| formula | space group | method | intraband plasma frequency [eV] | rms electron group velocity at E_F [×10⁵ m/s] | ρ_0λ product [×10⁻¹⁶ Ω m²] | ω_p,min [eV] | highest plasma frequency ω_p in any direction [eV] | ρλ along the most favorable axis [×10⁻¹⁶ Ω m²] |
|---|---|---|---|---|---|---|---|---|
| LaCuSi | I41md | r2SCAN | 2.06 | 2.14 | 28.4 | 1.92 | 2.32 | 26.6 |
| Zr2Pd9In | I4mm | r2SCAN | 3.10 | 3.73 | 23.0 | 2.84 | 3.22 | 19.5 |
| SrIrAs2 | R-3m | r2SCAN | 3.68 | 5.20 | 20.0 | 2.69 | 4.09 | 16.5 |
| TaNbGe4 | C2/m | r2SCAN | 5.47 | 8.21 | 14.2 | 4.39 | 5.96 | 12.2 |